r2SCAN-D4//ωB97X-D3(BJ) predicts that dissociative electron attachment to gas-phase SiH<sub>3</sub>Cl yielding H⁻ and SiH<sub>2</sub>Cl (remark: not checked against measurements) has a reaction threshold energy from thermochemistry at 0 K of 3.01 eV.
LDA predicts that TiO<sub>2</sub> in the rutile structure with Ge occupying 1 of the Ti sites in 8 formula units ((110) film clamped to the lattice of MoO2, space group Cm, the ideal rutile cell's axes a ≤ b) (remark: not checked against measurements; for one orientation of the dopants; undoped rutile TiO2 comes out much too soft; includes local shifts around the defects) has an average polar shift of Ti in the a direction of 0.025 angstrom, a mean Ti polar displacement ⟨u<sub>b</sub>⟩ of 0.025 angstrom and a mean polar displacement Δ_Ti along c of 0.004 angstrom.
ωB97M-V//ωB97X-D3(BJ) predicts that the gas-phase dissociative electron attachment e⁻ + IrI(CO)3 → Ir(CO)3⁻ + I (remark: not checked against measurements) has a reaction threshold energy from thermochemistry at 0 K of 0.53 eV.
optB88-vdW//rev-vdW-DF2 gives the elementary step Al(CH<sub>3</sub>)<sub>2</sub>Cl* → Al(CH<sub>3</sub>)Cl* + CH<sub>3</sub>* on Al<sub>3</sub>Sc(111) with mixed Al/Sc termination (remark: the same calculation in rev-vdW-DF2 missed its lab check) an activation barrier relative to the adsorbed reactant of 0.50 eV and an E<sub>a</sub>,app (from the gas-phase reactant) of -0.98 eV.
HSE06 ΔSCF on r2SCAN geometries gives an O atom (neighbours Ga at 1.82 Å (which has 5 O), Zn at 1.89 Å (4 O), Zn at 1.99 Å (3 O); 2.48 Å from the defect) at an O vacancy (charge 0; the missing O was bonded to 2 Ga and 2 Zn; nearest metals Zn at 1.6 Å, Ga at 1.6 Å, Zn at 2.2 Å, Ga at 2.3 Å and Ga at 3.2 Å) in amorphous Ga-Zn oxide (Ga:Zn = 5:1) (remark: not checked against measurements; a learned potential made the glass) an E<sub>B</sub>(O 1s) − ⟨E<sub>B</sub>(O 1s, defect-free film)⟩ of -1.43 eV.
LAK on r2SCAN geometries predicts that an O atom (bonded to 2 In and 2 Ga; to 2 In and 1 Ga without the defect; 2.93 Å from the defect) at an O vacancy holding one H (charge -1; as H on metal; the missing O was bonded to 2 In and 2 Ga; nearest metals Ga at 1.9 Å, Ga at 2.4 Å, In at 2.5 Å, In at 2.6 Å and In at 2.7 Å) in indium gallium oxide (amorphous, 1 In per 2 Ga) (remark: such values missed their lab check; a learned potential made the glass; metals trap two of the electrons, and in HSE06 such forms are almost never as stable as charge +1) has a ¹⁷O quadrupole coupling constant (C_Q) of 2.92 MHz.
harmonic transition-state theory on r2SCAN+rVV10//rev-vdW-DF2 gives the dissociation of SiHOC(CH<sub>3</sub>)(CHC(CH<sub>3</sub>)(O))* into acac* and SiH* on Si-terminated RhSi(011) (MnP structure, b < a < c setting) (acac: acetylacetonate) (remark: the same calculation in rev-vdW-DF2 missed its lab check on barriers) a log10 of the forward rate coefficient in s⁻¹ at 200 °C of -2.1, a log10 of the forward rate coefficient in s⁻¹ at 300 °C of 0.9, a log10 of the forward rate coefficient in s⁻¹ at 400 °C of 2.9 and a log10 k<sub>b</sub> (s⁻¹ per site, unit coverages) at 300 °C of 9.3.
r2SCAN + T-matrix and Boltzmann transport gives Zr on Si's site in diamond cubic Si [Fd-3m] (neutral, Zr relaxed off the site, 1e20 defects/cm³, 300 K, relaxation-time approximation) (remark: this method missed its lab check) a phonon frequency at 50% cumulative lattice thermal conductivity of 1.2 THz and a phonon mean free path ℓ at which the normalised accumulated κ is 50% of 2000 nm.
r2SCAN with HSE06 band edges gives Ce on Si's site in beta-Si3N4 [P63/m] (in the growth that favours it most, with chemical potentials relative to the elements of -3.08 eV for Ce and -1.6 eV for Si) (remark: not converged with the cell's size; the defect may not keep this charge in a larger cell; not checked against measurements) a formation energy at the VBM for charge state -3 of 19.31 eV.
rev-vdW-DF2 gives the reaction CHNH2* → NH2* + CH* on Si/Ti-terminated C54-TiSi2(131) (axes a < b < c) a stretched C-N bond length in the TS geometry (bond breaking) of 2.02 angstrom, a transition-state imaginary-mode wavenumber with immobile slab atoms, sign dropped of 424 cm⁻¹, a transition-state net Bader charge of the adsorbate of -1.43 e and a ΔZPE‡ (forward) of -0.10 eV.
r2SCAN predicts that AlN [P6<sub>3</sub>mc, hexagonal] (wurtzite structure, in tension along [10-10], other stresses relaxed) has a tensile stress (true) at 1% extension of 3.51 GPa, a tensile stress (true) at 2.5% extension of 8.71 GPa, a tensile stress (true) at 5% extension of 17.1 GPa, a tensile stress (true) at 7.5% extension of 25.0 GPa, a tensile stress (true) at 10% extension of 32.1 GPa and a tensile stress (true) at 12.5% extension of 38.3 GPa.
HSE06 gives the Si-for-C substitution in the near-interface region of SiO<sub>2</sub> on polar-oriented 4H-SiC (0.4 Å into the 4H-SiC from interface 2, the C face, (000-1), of 4H-SiC against SiO2, at a site bonded to 4 Si) (remark: one site in one model) an integrated spin density in charge state -2 of 0.00 μ_B, a shortest bond length of the Si atom, to Si, charge state -2 of 2.205 angstrom and an IAO-based partial atomic charge on Si at total charge -2 of -0.36 e.
G0W0 from r2SCAN + r2SCAN+rVV10 relaxation energies gives a carbon interstitial (C<sub>i</sub>) in monoclinic As<sub>2</sub>Te<sub>3</sub> (remark: a charge may not be stable; a lower state may be missing; spin-orbit coupling matters here, and is left out; not converged with the cell's size; not checked against measurements) a (+/2+) thermodynamic transition level above the valence band edge of 0.33 eV.
PBE0-D3(BJ)//ωB97X-D3(BJ) gives the gas-phase ion-pair formation e⁻ + InMe(NHtBu) → In(NHtBu)⁺ + CH3⁻ + e⁻ (remark: not checked against measurements) a reaction threshold energy from thermochemistry at 0 K of 7.90 eV.
r2SCAN+rVV10 gives the reaction [C3H7O]* + HfCl4 → Cl* + [C3H7O]HfCl3* at a full inhibitor layer of isopropanol (bound by iPrOH → C3H7O* + ½ H2; 3.8 per nm²), less one molecule per cell, on clean (0001) surface of ruthenium (1.57 nm² cell) (remark: not checked against measurements; a higher saddle may lie on the way; an unconfirmed saddle) an E<sub>TS</sub> relative to the separated reactants of -3.20 eV and an E<sub>a</sub> from the adsorbed state of 0.22 eV.
PBE0-D3(BJ)//ωB97X-D3(BJ) predicts that the gas-phase dissociative ionization e⁻ + GeMe3(SiH3) → GeMe3⁺ + SiH3 + 2 e⁻ (remark: not checked against measurements) has a reaction threshold energy from thermochemistry at 0 K of 9.35 eV.